{"compound": "free film of α (corundum, R-3c) Ga2O3", "system": "with water at a chemical potential of -1.5 eV from a free molecule's energy at 0 K, from bulk and surface energies alone", "method": "LDA on r2SCAN+rVV10 geometries", "remark": "the same calculation in r2SCAN+rVV10 missed its lab check; probably wrong, as the bulk phases come out in the wrong order", "thickness above which it is more stable than the β (C2/m) phase (at that phase's density) [nm]": 28}